First-principles data

Within ωB97M-V//r2SCAN+rVV10, the reaction In(Me2amd)2* + F* + H(Me2amd)(g) → In(Me2amd)3* + HF(g) (Me2amd = N,N'-dimethylacetamidinate) at a top In atom (originally bonded to 3 O and 3 F) on fluorinated bixbyite In2O3(111), with 3.4 F per nm² (1.78 nm² cell) (remark: not checked against measurements; a state may be metastable) is found to have a reaction energy of the ligand uptake step of 1.83 eV.
Within rev-vdW-DF2//r2SCAN+rVV10, the reaction Al* + F* + HCOOH(g) → Al(HCOO)* + HF(g) at a top Al atom (originally bonded to 5 F) on α-AlF3(01-12) at its fivefold site (1.92 nm² cell) (remark: not checked against measurements) is found to have a reaction energy of the ligand uptake step of -0.97 eV.
Within r2SCAN+rVV10, the reaction Hf* + F* + HCOOH(g) → Hf(HCOO)* + HF(g) at a top Hf atom (originally bonded to 5 F and 1 O) on amorphous HfO2 with 6.7 F/nm² (lateral cell area of 1.19 nm²) (remark: not checked against measurements; one patch of a glass that a learned potential made; the surface is metastable, as it has a lower form) is found to have a reaction energy of the ligand uptake step of -0.20 eV.
The reaction Ga* + F* + Sn(acac)2(g) → Ga(acac)* + SnF(acac)(g) at a top Ga atom (originally bonded to 3 F and 2 O) on fluorinated β-Ga2O3(010) with 11.6 F/nm² (lateral cell area of 1.37 nm²) was studied in RPBE//r2SCAN+rVV10 (remark: not checked against measurements; the surface is metastable, as it has a lower form), where its reaction energy of the ligand uptake step equals -0.67 eV.
The reaction Zr(C2H5)* + F* + Zn(C2H5)2(g) → Zr(C2H5)2* + ZnF(C2H5)(g) at a top Zr atom (originally bonded to 6 F) on (100) face of β-ZrF4 (lateral cell area of 1.54 nm²) was studied in HSE06-D3(BJ)//r2SCAN+rVV10 (remark: not checked against measurements), where its reaction energy of the ligand uptake step equals 1.46 eV.
Within ωB97M-V//r2SCAN+rVV10, the reaction Mg(acac)* + Cl* + Hacac(g) → Mg(acac)2* + HCl(g) at a top Mg atom (originally bonded to 5 Cl) on MgCl2(10-14) (1.56 nm² cell) (remark: not checked against measurements) is found to have a reaction energy of the ligand uptake step of -0.35 eV.
The reaction Zn* + F* + Sn(acac)2(g) → Zn(acac)* + SnF(acac)(g) at the added Zn atom (originally bonded to 5 F) on ZnF2 (110) with one ZnF2 unit added (lateral cell area of 1.65 nm²) was studied in rev-vdW-DF2//r2SCAN+rVV10 (remark: not checked against measurements), where its reaction energy of the ligand uptake step equals -1.11 eV.
Within RPBE//r2SCAN+rVV10, the reaction Al(CH3CN)* + CH3CN(g) → Al(CH3CN)2* at a top Al atom (originally bonded to 3 O and 3 F) on fluorinated α-Al2O3 (0001) surface with an F coverage of 15.3 nm⁻² (lateral cell area of 1.37 nm²) (remark: not checked against measurements; a state may be metastable) is found to have a reaction energy of the ligand uptake step of -0.12 eV.
Within RPBE//r2SCAN+rVV10, the reaction Zr* + TMEDA(g) → Zr(TMEDA)* (TMEDA = tetramethylethylenediamine) at the added Zr atom (originally bonded to 6 F) on (100) surface of β-ZrF4 with one ZrF4 unit added (lateral cell area of 1.54 nm²) (remark: not checked against measurements) is found to have a reaction energy of the ligand uptake step of -0.46 eV.
The reaction Hf* + F* + HCOOH(g) → Hf(HCOO)* + HF(g) at a top Hf atom (originally bonded to 6 F) on (100) surface of HfF4 (lateral cell area of 1.52 nm²) was studied in r2SCAN+rVV10 (remark: not checked against measurements), where its reaction energy of the ligand uptake step equals -0.53 eV.
Within RPBE//r2SCAN+rVV10, the reaction La(hfac)* + F* + Hhfac(g) → La(hfac)2* + HF(g) at a top La atom (originally bonded to 9 F) on LaF3(0001) (1.33 nm² cell) (remark: not checked against measurements; a state may be metastable) is found to have a reaction energy of the ligand uptake step of 1.71 eV.
The reaction Sn* + CF3COOH(g) → Sn(CF3COO)* + H* (on O) at a top Sn atom (originally bonded to 5 O) on bare rutile-phase SnO2(110) slab (lateral cell area of 1.29 nm²) was studied in rev-vdW-DF2//r2SCAN+rVV10 (remark: not checked against measurements; sensitive to the slab's thickness), where its reaction energy of the ligand uptake step equals -2.60 eV.